We ran r²SCAN with HSE06 band edges on the Cr₃Si/3C-SiC (001) contact (remark: this method failed its lab check) and found that its electron barrier is 0.23 eV and its hole barrier is 1.99 eV. When monolayer SnO on In(001) is calculated with r²SCAN+rVV10 with HSE06 band edges (remark: this method failed a lab check: a barrier's change between two contacts, against spectra), the electron barrier is 1.639 eV and the hole barrier is 2.349 eV.